Calculated properties

DFT-r2SCAN run on CsGdO2 (P6_3/mmc) finished: density = 7.01 g/cm³, energy above competing phases = -50 meV/atom, cohesive energy = 5.41 eV/atom
r2SCAN+rVV10 run on TlGa4As3S2 (P-4m2) finished: energy of formation = -0.52 eV/atom
DFT-PBE run on perovskite-type LuRh3B finished: net moment = 0.00 μB/atom
DFT-r2SCAN run on WAlB MAB phase(010) surface finished: work function = 3.36 eV